Simulation summary

| Formula | Space group | Method | Ratio of the heavier carrier's mean mass to the lighter one's in r2SCAN |
|---|---|---|---|
| F$_6$GeTl$_2$ | P$\bar{3}$m1 | derived from a calculation of effective masses (r²SCAN on HSE06's structure, without spin-orbit coupling) | 3.66 |